First-principles data

Calculations on the (100) surface of VSiSb (P4/nmm) (5.3 Å film) with PBEsol (remark: doubtful) yield a density of states within about 0.2 eV of the Fermi energy of 0.803 states/eV per atom. With PBEsol, we obtain for P substituting for O in Sn2OF5 (C2/m) (1 in 4) a total spin magnetic moment of the cell of 1 Bohr magnetons and a largest local magnetic moment (spin contribution) of 0.443 Bohr magnetons. With BEEF-vdW, we obtain for intermetallic LaZnGa3 (I-4m2) a V/N of 20.6 Å³ per atom. With r2SCAN, we obtain for substitutional Pd on the Pt site (site 1 of 4) in intermetallic Mg2ZrPt9 (P4/mmm) (substitution level 1/18) a lattice parameter a of 3.968 angstrom, a c of 11.81 angstrom, an average of the 12 shortest interatomic distances from the doping site of 2.816 angstrom and a relative change in mean atomic volume of -0.096 %. Calculations on ordered BeSi0.5Ge0.5P0.5Sb0.5As (P1) with r2SCAN (remark: doubtful: the gap is so narrow that the bands may be inverted) yield a hole conductivity effective mass (directional harmonic mean) of 0.229 m₀. Calculations on the lithium calcium silver phosphide Li2CaAg2P2 (R-3m) with SevenNet-l3i5 (machine-learned potential) yield a heat of formation of -0.63 eV atom⁻¹. With PBEsol, we obtain for substitutional As on the Se site in cesium calcium selenide Cs2CaSe2 (C2/c) (substitution level 1/12) a calculated energy gap between occupied and unoccupied states of 0.331 eV. Calculations on a (10-10) slab of NaGeP (P6_3mc) (12.5 Å thick film) with r²SCAN+rVV10 yield an ionization potential of 3.78 eV. With HSE12s, we obtain for titanium monoaluminide (TiAl) (P3m1) a density of states within about 0.4 eV of the Fermi energy of 0.654 states/eV per atom. Calculations on wurtzite InAs (P63mc) with PBEsol yield an elastic modulus C44 of 20.97 GPa, a Poisson's ratio (Hill) of 0.301, a polycrystalline P-wave velocity of 4.002 km/s, a S-wave velocity of the polycrystalline material of 2.135 km/s and an elastic Debye temperature θD of 233.2 K. When InAs (F-43m) is measured, the Poisson's ratio is 0.28 (polycrystal), the longitudinal speed of sound is 4.2 km/s and the transverse speed of sound is 2.35 km/s. When InAs (cubic, F-43m) is measured, the Debye temperature is 248 K (300 K). Calculations on a neutral vacant Se site (site 4 of 7) in cadmium zinc selenide CdZn6Se7 (R3m) (42-atom supercell) with HISS yield a calculated max. energy gap near EF of 2.165 eV and a calculated energy gap between occupied and unoccupied states of 2.165 eV. Calculations on the (110) surface of HfTiMoCu (P4mm) (6.9 Å film) with HSE06 yield an electron work function of 4.31 eV. With HSE06, we obtain for CaSnGe3O9 (C2) a crystal density of 4.729 g cm⁻³, a mean nearest-neighbour (NN) spacing of 1.814 angstrom, a lattice parameter a of 7.362 angstrom, a cell parameter along the b axis of 11.32 angstrom, a c of 4.931 angstrom and a conventional-cell β of 117.2 deg. With r²SCAN+D3(BJ), we obtain for substitutional Sb on the Te site (site 1 of 2) in Zr3SSe3Te2 (P3m1) (substitution level 1/8) a density of states within about 0.4 eV of the Fermi energy of 0.213 states/eV per atom. With HSE06, we obtain for substitutional As on the Sn site in intermetallic RuSn2 (I4/mcm) (substitution level 1/16) a density of states within about 0.4 eV of the Fermi energy of 0.428 states/eV per atom. Calculations on a (100) slab of gold thallium sulfide AuTlS2 (P4/mbm) (14.8 Å thick film) with HSE06 yield a surface formation energy of 0.11 J/m2.